Compound	Space group	Theory	Remark	Total magnetic moment per atom [μB/atom]
scandium vanadate	P2/c	r2SCAN+U	-	0.00
sigma-W2Ir	-	DFT (r2SCAN)	-	0.00
CsRh3O6	Cmcm	DFT (r2SCAN)	the magnetic order is undecided	0.06
Zr32O9N27	R-3m	DFT (r2SCAN)	-	0.00
ordered Ga0.5Al0.5As	P6_3mc	r2SCAN+rVV10	-	0.00
Cs6RbSiAs7S15	P1	r2SCAN+rVV10	-	0.00
Ag3As2O7	C2/c	DFT (r2SCAN)	-	0.00
CsLaV2O7	P6_3/mmc	DFT (r2SCAN)	-	0.00
InGaTeO6	P-31c	HSEsol	-	0.00
Ir3Si	I4/mcm	DFT (PBEsol)	-	0.00
Sr2Ir5Ga2	R-3m	DFT (r2SCAN)	-	0.00
In2Ti6N7	R-3m	DFT (r2SCAN)	-	0.00